Computed values

- single Co atom adsorbed on a pseudomorphic Pt bilayer on Ir(111): DFT (PBEsol) (remark: not checked against measurements; the added element's arrangement is assumed) hopping diffusion barrier in the easiest direction 0.189 eV
- hydroxylated anatase TiO2(001) at a terminal OH coverage of 4.7 nm⁻², Si atom (bonded to C and 3 Cl, and to O of the surface) of intact adsorbed Si(nPr)Cl3, coverage 0.78 per nm²: PBEsol ΔSCF on r2SCAN+rVV10 geometries (remark: not checked against measurements; the real surface's full reconstruction is left out) core-level Si 2p3/2 binding-energy shift (relative to Si bonded to C and 3 Cl in gaseous Si(nPr)Cl3) -1.12 eV
- amorphous Al3O3N, reaction Al-O + NH3 → Al-NH2 + H-O of one molecule with one Al-O bond, at one 1.77 Å bond picked as typical, with the attacked Al bonded to 3 O and 1 N, and the leaving O to 3 Al at angles of 112° and 114° to the bond: r2SCAN on r2SCAN+rVV10 geometries (remark: barely checked against measurements; a learned potential made the glass; other bonds change too; probably about 0.2 eV too low, to judge by coupled cluster on molecules; the search is unsure in glasses with a metal; includes the molecule's move from another atom, where it may react more easily; the attacked bond doesn't fully break; a higher saddle may lie on the way) activation barrier (from the molecule's lowest state beside the bond) 2.47 eV
- Ta4N5 [I4/m], B trapped at a vacancy of N, the lowest of the inequivalent N sites: r2SCAN+rVV10 on rescaled r2SCAN geometries (remark: not checked against measurements) log10 of the vacancies per host atom needed to trap half of the B (100 °C) -50.6, log10 of the vacancies per host atom needed to trap half of the B (400 °C) -28.0, log10 of the vacancies per host atom needed to trap half of the B (800 °C) -17.5
- reaction Al(CH3CH(CH2)CH3)3* → Al(CH3CH(CH2)CH3)2* + CH3CH(CH2)CH3* on Al-terminated RuAl(100) precovered with 1.9 tmm per nm², 1.61 nm² cell, tmm: trimethylenemethane: optB88-vdW//rev-vdW-DF2 (remark: the same calculation in rev-vdW-DF2 missed its lab check on clean surfaces' barriers) activation barrier from the adsorbed reactant 0.83 eV
- aqueous speciation reaction [Mn(C6H6O7)(H2O)3] + H2O = [Mn(C6H5O7)(H2O)4]^- + H^+, ligand, in any protonation state: citrate: PBE0-D3(BJ)/SMD//B3LYP-D4 with 12 explicit outer waters (remark: the same calculation in ωB97M-V/SMD missed its lab check; the method's mean absolute error on like measurements is 2.2 log units) pKa at 25 °C 3.2
- Pca2₁ Hf0.5Zr0.5O2 with La on 6.25% and Ta on 6.25% of the cation sites, (001) film at +2% biaxial strain, one quasi-random Hf14Zr14La2Ta2O64 cell: r2SCAN+rVV10 mean Born effective charge of La 4.31 e, mean Born effective charge of Hf 5.26 e, mean Born effective charge of Zr 5.35 e, mean Born effective charge of Ta 6.22 e, mean Born effective charge of O -2.65 e
- atomic Br on Mo3Si(110), Si termination, precovered by 11.8 Si per nm², 1.35 nm² cell: rev-vdW-DF2 (remark: this method missed its lab check on clean surfaces; the surface itself rearranges) adsorption energy (negative if bound) -3.06 eV, change in adsorption energy from the clean surface (positive if weaker) -0.12 eV